DFT results

With MACE-MPA-0 (machine-learned potential), we obtain for the neutral Ce vacancy in Ce2MgSi2 (P4/mbm) (relative to the pure elements, supercell of 30 atoms) an energy of formation of 2.80 eV.

With r²SCAN, we obtain for a neutral Mo vacancy in Mo3S3I (R-3) (28-atom cell) a near-Fermi-level density of states (DOS, window half-width ≈ 0.4 eV) of 0.399 states/eV per atom.

Calculations on ZrTeS4 (P2/m) with EV93 (remark: doubtful) yield a conduction-band effective mass of 0.72 mₑ.

With HSE06+D3, we obtain for a sheet of Cu2SnCl6 (R-3) (1 layer) a theoretical direct gap Eg,dir of 2.453 eV.

Calculations on Ga replacing Ge in Ge2SiN4 (I4_1/amd) (substitution level 1/8) with mBJ (remark: doubtful) yield a total spin moment per cell of 1 μ_B.

Calculations on the (1 1 0) W4Nb surface (C2/m) (slab thickness = 8.5 Å) with PBEsol yield a near-Fermi-level density of states (DOS, window half-width ≈ 0.2 eV) of 0.803 states/eV per atom.

With r²SCAN, we obtain for Pt6MoCr (P-6m2) a degree of spin polarisation around EF of 27.06 %, a modulus of rigidity (Hill average) of 85.83 GPa, a Hill Young's modulus EH of 231.9 GPa, a Poisson's ratio (Voigt–Reuss–Hill average) of 0.351, an aggregate compressional wave velocity VP of 4.537 km/s and a transverse acoustic velocity vT in polycrystalline form of 2.175 km/s.

Calculations on ZrYGe (I4/mmm) with PBEsol yield an E_f of -0.78 eV per atom.

Calculations on the neutral In vacancy (site 2 of 4) in AlInPSb (P1) (32-atom supercell) with rVV10 (remark: doubtful: the moment doesn't fit the electron count, so bands are partly filled on this k-mesh) yield a theoretical energy separation between the highest filled and lowest empty states of 0.000 eV.

Calculations on InCu2 (Fd-3m) with LDA (remark: doubtful) yield a near-Fermi-level density of states (DOS, window half-width ≈ 0.4 eV) of 0.283 states/eV per atom.

With r²SCAN, we obtain for the (1 0 0) Al5Cu4Co surface (C2/m) (slab thickness = 20.0 Å) a surface energy γ of 1.80 J m-2.

With PBEsol, we obtain for the neutral Zn vacancy in ZnCd2Mg3S6 (P3m1) (relative to the pure elements, supercell of 48 atoms) an energy of formation of 4.20 eV.

Calculations on NbTa3Sc4O16 (C2) with PBEsol yield an E_f of -3.25 eV per atom.

Calculations on a neutral Pb self-interstitial in Pb4SeTe3 (Pm) (32-atom supercell) with LAK yield a theoretical maximum bandgap in the neighbourhood of the Fermi energy of 0.239 eV and a theoretical energy separation between the highest filled and lowest empty states of 0.000 eV.

Calculations on the neutral Hf vacancy in HfSbTe (C2/m) (30-atom supercell) with MS1 yield a near-Fermi-level density of states (DOS, window half-width ≈ 0.4 eV) of 0.336 states/eV per atom.

Calculations on the (0 0 1) In4Ni4Ca3 surface (I-43m) (slab thickness = 3.8 Å) with LDA yield a theoretical band-gap energy of 0.00 eV.

Calculations on IrKCs2F6 (Fm-3m) with BLYP yield a theoretical direct gap Eg,dir of 2.185 eV.

With r²SCAN+rVV10, we obtain for Co substituting for Ni (next to 3 Ni, 6 Ru and 5 Si) in RuNiSi (P3m1) (1 in 12) a near-Fermi-level density of states (DOS, window half-width ≈ 0.4 eV) of 0.573 states/eV per atom.

Calculations on the (0 0 1) PtSi2 surface (Pnnm) (slab thickness = 12.5 Å) with r²SCAN yield a near-Fermi-level density of states (DOS, window half-width ≈ 0.2 eV) of 0.484 states/eV per atom.

Calculations on NbPd7 (I4/mmm) with PET-MAD-S 1.6 (machine-learned potential) (remark: without LO-TO splitting) yield a maximum zone-center phonon frequency (no LO-TO splitting) of 214 cm^-1.

With SCAN+rVV10, we obtain for a sheet of Ti2Hf2Se7Te (Pm) (1L nanosheet) (remark: doubtful: it includes the strain energy of another functional's geometry) an E_f of -1.22 eV per atom.

With r²SCAN+D3(BJ), we obtain for the neutral Ga vacancy (site 3 of 5) in Ga5In3Se8 (P3m1) (64-atom supercell) a mean radial shift ⟨Δr⟩ of the defect's first neighbours (negative if inward) of -0.539 Å and a largest displacement of a host atom of 1.160 Å.

Calculations on the (1 0 0) PbCs2Br4 surface (C2/m) (slab thickness = 12.5 Å) with r²SCAN yield an IP of 5.60 eV.

With HSE06, we obtain for neutral Li on the Ir site in AlIrNbLi (F-43m) (32-atom supercell) a theoretical maximum bandgap in the neighbourhood of the Fermi energy of 0.396 eV and a theoretical energy separation between the highest filled and lowest empty states of 0.000 eV.

Calculations on the (0 0 1) NiCo2 surface (I4_1/amd) (slab thickness = 5.2 Å) with HSE06 (remark: doubtful) yield a magnetic moment per atom of 1.54 μB/atom.

With r²SCAN+rVV10, we obtain for the (0 1 0) Pd7Cr3 surface (C2/m) (slab thickness = 7.7 Å) (remark: not the ground state; doubtful: it includes the strain energy of another functional's geometry) a surface energy γ of 2.02 J m-2.

With r²SCAN+D3(BJ), we obtain for a neutral Cl vacancy in La2PbCl2 (P-3m1) (30-atom cell) a mean radial shift ⟨Δr⟩ of the defect's first neighbours (negative if inward) of -0.063 Å and a largest displacement of a host atom of 0.160 Å.

With v2-sregTM, we obtain for the (100) surface of Rh2In2Sn (P4/mbm) (3.5 Å film) an E_vac − EF of 4.22 eV.

With GAM, we obtain for the (1 0 0) Ga3PtSr surface (Cmcm) (slab thickness = 9.4 Å) a theoretical band-gap energy of 0.00 eV.

Calculations on AgAuMg2 (Fm-3m) with HISS yield a theoretical band-gap energy of 0.00 eV.

With MS-PBEl, we obtain for AlIn2CoIr2Ti3 (Amm2) a near-Fermi-level density of states (DOS, window half-width ≈ 0.4 eV) of 0.480 states/eV per atom, a degree of spin polarisation around EF of 7.37 % and a max. atomic spin moment ms of 0.611 μ_B.

With LDA, we obtain for TaTi (P4/nmm) a near-Fermi-level density of states (DOS, window half-width ≈ 0.2 eV) of 1.860 states/eV per atom and an average band velocity magnitude at EF of 3.255 10⁵ m/s.